Simulation summary

We ran hybrid DFT (HSE06) on a substitutional Ti impurity at the Ga site in GaN (charge 0, spin 1/2, about Cs symmetry, nucleus: N with 3 Ga at 1.93 to 1.96 Å and 1 Ti at 1.99 Å, 1.99 Å from the atom with the most spin) and found that its integrated p spin density inside the atomic PAW sphere is -0.009 electrons. We ran hybrid DFT (HSE06) on an interstitial Fe atom in α-Al2O3 (charge +1, spin 3/2, about Ci symmetry, nucleus: O with 4 Al at 1.88 to 2.04 Å and 1 Fe at 2.08 Å, 2.08 Å from the atom with the most spin, mean of 2 alike) and found that its integrated p spin density inside the atomic PAW sphere is 0.027 electrons. We ran hybrid DFT (HSE06) on a substitutional C impurity at the O site in baddeleyite (ZrO2) (charge +2, spin 1, on the O site with 3 Zr at a mean 2.09 Å, about C1 symmetry, nucleus: O with 1 C at 1.32 Å and 2 Zr at 2.19 to 2.23 Å, 1.32 Å from the atom with the most spin) (remark: this charge is never the stable one; the ground state is unsure) and found that its integrated p spin density inside the atomic PAW sphere is 0.182 electrons. We ran hybrid DFT (HSE06) on a Si vacancy defect in zircon-type HfSiO4 (charge -2, spin 1, about C2 symmetry, nucleus: O with 2 Hf at 2.05 to 2.13 Å and 1 O at 2.22 Å, with the most spin, mean of 2 alike) (remark: this charge is never the stable one) and found that its integrated p spin density inside the atomic PAW sphere is 0.706 electrons. We ran hybrid DFT (HSE06) on a substitutional Al impurity at the Hf site in HfZrO4 [Pc, no. 7] (polar orthorhombic phase, Hf and Zr in alternate (001) planes, charge +1, spin 1, about C1 symmetry, nucleus: O with 1 Hf at 2.02 Å, 1 Zr at 2.12 Å and 1 O at 2.26 Å, 2.78 Å from the atom with the most spin) (remark: a lower, rearranged state exists) and found that its integrated p spin density inside the atomic PAW sphere is 0.515 electrons. We ran hybrid DFT (HSE06) on Sb on Si's site in beta-Si3N4 [P63/m] (charge 0, spin 1/2, about Cs symmetry, nucleus: N with 2 Si at 1.70 to 1.71 Å and 1 Sb at 1.99 Å, 1.99 Å from the atom with the most spin) (remark: this charge is never the stable one) and found that its integrated p spin density inside the atomic PAW sphere is 0.045 electrons. We ran hybrid DFT (HSE06) on the vacancy-Mg pair (Vac_Zn–Mg_Zn) in ZnO (charge +1, spin 3/2, about Cs symmetry, nucleus: O with 2 Zn at 1.91 Å and 1 Mg at 1.92 Å, 3.44 Å from the atom with the most spin) and found that its integrated p spin density inside the atomic PAW sphere is 0.114 electrons. We ran hybrid DFT (HSE06) on a substitutional Se impurity at the O site in low quartz (SiO2) (charge -1, spin 1/2, about C1 symmetry, nucleus: O with 2 Si at 1.58 to 1.67 Å, 1.67 Å from the atom with the most spin) (remark: this charge is never the stable one) and found that its integrated p spin density inside the atomic PAW sphere is 0.005 electrons.